Simulation summary

Formula & Symmetry & Case & Method & Remark & Result \\
\hline
monoclinic Co$_2$Cu$_3$Au$_3$ & P2/m & - & DFT-r2SCAN & - & average DOS within approximately ±0.2 eV of the Fermi level 0.481 states/eV per atom; spin polarization near the Fermi level -44.28 %; maximum site-projected spin moment 2.050 μB \\
rhombohedral SiSb$_3$ & R-3m & - & MS2 & - & average DOS within approximately ±0.2 eV of the Fermi level 0.393 states/eV per atom \\
monoclinic Zr$_2$Ti$_2$Ge$_3$ & C2/m & - & BLYP & - & average DOS within approximately ±0.2 eV of the Fermi level 0.669 states/eV per atom \\
hexagonal ZrNbGe$_2$ & P-6m2 & at 5 GPa & DFT-HSE06 & - & average DOS within approximately ±0.2 eV of the Fermi level 0.391 states/eV per atom; mean magnitude of the group velocity on the Fermi surface 6.775 10⁵ m/s \\
tetragonal TaRh$_2$Al & P4/mmm & -3% uniaxial strain along [110] & DFT-PBEsol & - & average DOS within approximately ±0.2 eV of the Fermi level 0.487 states/eV per atom; mean magnitude of the group velocity on the Fermi surface 6.120 10⁵ m/s; E$_{strained}$ − E$_{unstrained}$ 9.618 meV/atom; σ$_{uniaxial}$ (tensile > 0) -7.070 GPa \\
orthorhombic Pt$_2$CuAl & Pmmm & - & DFT-HSE06 & - & average DOS within approximately ±0.2 eV of the Fermi level 0.174 states/eV per atom; mean magnitude of the group velocity on the Fermi surface 11.16 10⁵ m/s; polycrystalline shear modulus in the Voigt-Reuss-Hill approximation 79.79 GPa; Hill Young's modulus E$_H$ 212.1 GPa; relative total energy (P4/mmm phase taken as zero) 8.90 meV/atom; ν (Hill average) 0.329 \\
trigonal BAl$_3$AsSb$_3$ & P3m1 & - & DFT (LDA) & - & average DOS within approximately ±0.2 eV of the Fermi level 0.087 states/eV per atom \\
hexagonal Pt$_2$Zn & P6$_3$/mmc & - & DFT-HSE06 & - & average DOS within approximately ±0.2 eV of the Fermi level 0.449 states/eV per atom \\
rhombohedral Pt$_4$Au$_3$ & R3 & on the lattice of Pt4Cu3 & r2SCAN-L & - & average DOS within approximately ±0.2 eV of the Fermi level 0.762 states/eV per atom \\
TiVB2 & Pmc21 & at 10 GPa & DFT-r2SCAN & - & average DOS within approximately ±0.2 eV of the Fermi level 0.394 states/eV per atom \\
trigonal Bi$_2$STeH$_2$ & P-3m1 & - & MS1 & - & average DOS within approximately ±0.2 eV of the Fermi level 0.088 states/eV per atom \\
Lu2ScInN & P4/mmm & - & BEEF-vdW & - & average DOS within approximately ±0.2 eV of the Fermi level 0.452 states/eV per atom; polycrystalline shear modulus in the Voigt-Reuss-Hill approximation 73.21 GPa; Hill Young's modulus E$_H$ 175.1 GPa; C$_{11}$ 197.3 GPa; C$_{12}$ 39.77 GPa; C$_{13}$ 50.28 GPa \\
WRe2S6 & P-6m2 & - & DFT (LDA) & - & average DOS within approximately ±0.2 eV of the Fermi level 0.603 states/eV per atom \\
tetragonal Ti$_4$WCu$_3$ & P4/mmm & - & DFT (LDA) & - & average DOS within approximately ±0.2 eV of the Fermi level 1.195 states/eV per atom; spin polarization near the Fermi level -0.02 %; maximum site-projected spin moment 0.525 μB \\
hexagonal Cu$_3$Sn & P6$_3$/mmc & - & DFT-PBEsol & doubtful & average DOS within approximately ±0.2 eV of the Fermi level 0.288 states/eV per atom \\
monoclinic LaYAg$_3$Zn & Cm & - & WC & - & average DOS within approximately ±0.2 eV of the Fermi level 0.712 states/eV per atom \\